Simulation summary

According to HSE06 hybrid DFT, N on O's site next to S on O's site in β-Ga2O3 in C2/m (charge 0, spin 1/2, on the O site with 3 Ga at a mean 1.91 Å and the O site with 3 Ga at a mean 1.87 Å, about C1 symmetry, nucleus: O with 3 Ga at 1.85 to 1.97 Å, 2.64 Å from the atom with the most spin) (remark: this charge is never the stable one) has a ¹⁷O hyperfine coupling (A_xx + A_yy + A_zz)/3 of -22.2 MHz, an anisotropic ¹⁷O hyperfine coupling constant b (A∥ = a + 2b) of -10.4 MHz, a ¹⁷O quadrupole coupling constant of 5.48 MHz, a quadrupolar asymmetry parameter η_Q of 0.05, a N↑ − N↓ in the atom's Voronoi cell of 0.058 electrons and a s-orbital spin population in the atom's PAW sphere of 0.003 electrons.

According to HSE06 hybrid DFT, C on Al's site next to Mg on Al's site in alpha-Al2O3 in R-3c (charge +3, spin 3/2, about C1 symmetry, nucleus: O with 4 Al at 1.88 to 2.07 Å, 4.59 Å from the atom with the most spin) (remark: the ground state is unsure) has a ¹⁷O hyperfine coupling (A_xx + A_yy + A_zz)/3 of -11.5 MHz, an anisotropic ¹⁷O hyperfine coupling constant b (A∥ = a + 2b) of -13.9 MHz, a ¹⁷O quadrupole coupling constant of -2.49 MHz, a quadrupolar asymmetry parameter η_Q of 0.51, a N↑ − N↓ in the atom's Voronoi cell of 0.243 electrons and a s-orbital spin population in the atom's PAW sphere of 0.006 electrons.

According to PBEsol on HSE06 geometries, the F(O)–Y(Ge) pair in alpha-quartz GeO2 (charge -1, spin 1/2, about C1 symmetry, nucleus: O with 2 Ge at 1.73 to 1.78 Å, 1.78 Å from the atom with the most spin) (remark: this charge is never the stable one) has a ¹⁷O hyperfine coupling (A_xx + A_yy + A_zz)/3 of -63.0 MHz, an anisotropic ¹⁷O hyperfine coupling constant b (A∥ = a + 2b) of -8.01 MHz, a ¹⁷O quadrupole coupling constant of -7.37 MHz and a N↑ − N↓ in the atom's Voronoi cell of 0.055 electrons.

According to PBEsol on HSE06 geometries, the B(Si)–Si(Hf) pair in hafnon (HfSiO4) (charge -2, spin 1/2, about Cs symmetry, nucleus: O with 1 Si at 1.60 Å and 1 Hf at 2.17 Å, 2.28 Å from the atom with the most spin) has a ¹⁷O hyperfine coupling (A_xx + A_yy + A_zz)/3 of -111 MHz, an anisotropic ¹⁷O hyperfine coupling constant b (A∥ = a + 2b) of -8.04 MHz, a ¹⁷O quadrupole coupling constant of 2.72 MHz and a N↑ − N↓ in the atom's Voronoi cell of 0.071 electrons.

According to HSE06 hybrid DFT, the point defect Ag(i) in monoclinic HfO2 (charge +2, spin 1/2, about Ci symmetry, nucleus: O with 3 Hf at 2.03 to 2.14 Å, 4.74 Å from the atom with the most spin, mean of 2 alike) has a ¹⁷O hyperfine coupling (A_xx + A_yy + A_zz)/3 of -2.14 MHz, an anisotropic ¹⁷O hyperfine coupling constant b (A∥ = a + 2b) of -1.33 MHz, a ¹⁷O quadrupole coupling constant of 0.73 MHz, a quadrupolar asymmetry parameter η_Q of 0.80, a N↑ − N↓ in the atom's Voronoi cell of 0.008 electrons and a local p-channel spin population (PAW-sphere projection) of 0.006 electrons.

At the PBEsol on HSE06 geometries level, the La(Hf)–Ta(Hf) pair in HfZrO4 in No. 7 (polar orthorhombic phase, Hf and Zr in alternate (001) planes, charge -1, spin 1/2, about C1 symmetry, nucleus: O with 1 Ta at 2.14 Å, 2 Zr at 2.15 to 2.26 Å and 1 Hf at 2.26 Å, 2.14 Å from the atom with the most spin) shows a ¹⁷O hyperfine coupling (A_xx + A_yy + A_zz)/3 of 2.17 MHz, an anisotropic ¹⁷O hyperfine coupling constant b (A∥ = a + 2b) of -3.53 MHz, a ¹⁷O quadrupole coupling constant of 0.94 MHz and a N↑ − N↓ in the atom's Voronoi cell of 0.042 electrons.

At the r2SCAN on HSE06 geometries level, the N(O)–N(O) pair in InGaZnO4 in No. 10 (Ga and Zn ordered in rows, charge +1, spin 1/2, on the O site with 2 Ga and 2 Zn at a mean 1.99 Å and the O site with 2 Ga and 2 Zn at a mean 1.99 Å, about C2h symmetry, nucleus: O with 2 Ga at 1.88 to 2.16 Å and 2 Zn at 1.97 to 1.99 Å, 3.32 Å from the atom with the most spin, mean of 4 alike) (remark: in a test radical the isotropic part was over 25% off the all-electron value) shows a ¹⁷O hyperfine coupling (A_xx + A_yy + A_zz)/3 of -3.49 MHz and an anisotropic ¹⁷O hyperfine coupling constant b (A∥ = a + 2b) of -1.77 MHz.

At the DD-PBE0 on HSE06 geometries level, the point defect Ir(Zr) in m-ZrO2 (charge -2, spin 1/2, about C1 symmetry, nucleus: O with 1 Ir at 1.93 Å and 2 Zr at 2.03 to 2.14 Å, 1.93 Å from the atom with the most spin) (remark: this charge is never the stable one) shows a ¹⁷O hyperfine coupling (A_xx + A_yy + A_zz)/3 of -3.44 MHz, an anisotropic ¹⁷O hyperfine coupling constant b (A∥ = a + 2b) of -16.0 MHz, a ¹⁷O quadrupole coupling constant of -3.31 MHz and a N↑ − N↓ in the atom's Voronoi cell of 0.099 electrons.

According to DD-PBE0 on HSE06 geometries, the N(O)–Ti(Mg) pair in MgO in No. 225 (charge -1, spin 1, about C2 symmetry, nucleus: O with 5 Mg at 2.02 to 2.14 Å and 1 Ti at 2.20 Å, 2.2 Å from the atom with the most spin, mean of 2 alike) has a ¹⁷O hyperfine coupling (A_xx + A_yy + A_zz)/3 of 0.63 MHz, an anisotropic ¹⁷O hyperfine coupling constant b (A∥ = a + 2b) of 1.27 MHz, a ¹⁷O quadrupole coupling constant of 0.19 MHz and a N↑ − N↓ in the atom's Voronoi cell of 0.046 electrons.

According to PBEsol on HSE06 geometries, the point defect Pd(Ti) in rutile TiO2 in No. 136 (charge +1, spin 1/2, about C1 symmetry, nucleus: O with 3 Ti at 1.92 to 2.03 Å, 2.74 Å from the atom with the most spin, mean of 2 alike) (remark: a lower, rearranged state exists) has a ¹⁷O hyperfine coupling (A_xx + A_yy + A_zz)/3 of -3.05 MHz, an anisotropic ¹⁷O hyperfine coupling constant b (A∥ = a + 2b) of -5.44 MHz, a ¹⁷O quadrupole coupling constant of 1.02 MHz and a N↑ − N↓ in the atom's Voronoi cell of 0.034 electrons.

According to HSE06 hybrid DFT, the Cu(Zn)–S(O) pair in wurtzite ZnO in No. 186 (charge +2, spin 1/2, about C1 symmetry, nucleus: O with 4 Zn at 1.97 to 2.00 Å, 2.87 Å from the atom with the most spin) has a ¹⁷O hyperfine coupling (A_xx + A_yy + A_zz)/3 of -1.98 MHz, an anisotropic ¹⁷O hyperfine coupling constant b (A∥ = a + 2b) of -1.60 MHz, a ¹⁷O quadrupole coupling constant of -0.64 MHz, a quadrupolar asymmetry parameter η_Q of 0.24, a N↑ − N↓ in the atom's Voronoi cell of 0.007 electrons and a local p-channel spin population (PAW-sphere projection) of 0.007 electrons.

At the PBEsol on HSE06 geometries level, the point defect Bi(Si) in quartz (SiO2) in No. 154 (charge 0, spin 1/2, about C1 symmetry, nucleus: O with 1 Si at 1.62 Å and 1 Bi at 2.07 Å, 3.94 Å from the atom with the most spin) shows a ¹⁷O hyperfine coupling (A_xx + A_yy + A_zz)/3 of -68.4 MHz, an anisotropic ¹⁷O hyperfine coupling constant b (A∥ = a + 2b) of -39.0 MHz, a ¹⁷O quadrupole coupling constant of -5.46 MHz and a N↑ − N↓ in the atom's Voronoi cell of 0.236 electrons.

At the DD-PBE0 on HSE06 geometries level, the Si(Y)–Zr(Y) pair in cubic Y2O3 in No. 206 (charge +1, spin 1/2, on the Y site with 6 O at a mean 2.28 Å and the Y site with 6 O at a mean 2.28 Å, about C1 symmetry, nucleus: O with 3 Y at 2.25 to 2.28 Å and 1 Zr at 2.27 Å, 2.27 Å from the atom with the most spin) (remark: this charge is never the stable one) shows a ¹⁷O hyperfine coupling (A_xx + A_yy + A_zz)/3 of -12.8 MHz, an anisotropic ¹⁷O hyperfine coupling constant b (A∥ = a + 2b) of -4.50 MHz, a ¹⁷O quadrupole coupling constant of -1.28 MHz and a N↑ − N↓ in the atom's Voronoi cell of 0.070 electrons.

At the DD-PBE0 on HSE06 geometries level, the O(N)–O(N) pair in wurtzite AlN (charge +1, spin 1/2, about Cs symmetry, nucleus: O with 4 Al at 1.87 to 2.00 Å, part of the defect, 2.0 Å from the atom with the most spin, mean of 2 alike) (remark: this charge is never the stable one) shows a ¹⁷O hyperfine coupling (A_xx + A_yy + A_zz)/3 of -180 MHz, an anisotropic ¹⁷O hyperfine coupling constant b (A∥ = a + 2b) of -9.45 MHz, a ¹⁷O quadrupole coupling constant of -0.64 MHz and a N↑ − N↓ in the atom's Voronoi cell of 0.095 electrons.

At the PBEsol on HSE06 geometries level, the Al(In)–Al(In) pair in bixbyite In2O3 (charge +1, spin 1/2, on the In site with 6 O at a mean 2.18 Å and the In site with 6 O at a mean 2.19 Å, about C1 symmetry, nucleus: O with 1 Al at 1.88 Å and 2 In at 2.32 to 2.34 Å, with the most spin) shows a ¹⁷O hyperfine coupling (A_xx + A_yy + A_zz)/3 of -23.7 MHz, an anisotropic ¹⁷O hyperfine coupling constant b (A∥ = a + 2b) of -83.4 MHz, a ¹⁷O quadrupole coupling constant of -8.67 MHz and a N↑ − N↓ in the atom's Voronoi cell of 0.551 electrons.

At the r2SCAN on HSE06 geometries level, the Al(Si)–O(N) pair in sinoite (Si2N2O) (charge +1, spin 1/2, about C1 symmetry, nucleus: O with 2 Si at 1.60 to 1.64 Å, 2.65 Å from the atom with the most spin) (remark: in a test radical the isotropic part was over 25% off the all-electron value) shows a ¹⁷O hyperfine coupling (A_xx + A_yy + A_zz)/3 of -9.58 MHz and an anisotropic ¹⁷O hyperfine coupling constant b (A∥ = a + 2b) of -5.38 MHz.

At the r2SCAN on HSE06 geometries level, the F(O)–V(O) pair in hexagonal La2O3 (charge -2, spin 3/2, on the O site with 6 La at a mean 2.73 Å and the O site with 4 La at a mean 2.39 Å, about Cs symmetry, nucleus: O with 4 La at 2.30 to 2.43 Å, 2.43 Å from the atom with the most spin, mean of 2 alike) (remark: the ground state is unsure; in a test radical the isotropic part was over 25% off the all-electron value) shows a ¹⁷O hyperfine coupling (A_xx + A_yy + A_zz)/3 of -2.42 MHz and an anisotropic ¹⁷O hyperfine coupling constant b (A∥ = a + 2b) of 1.05 MHz.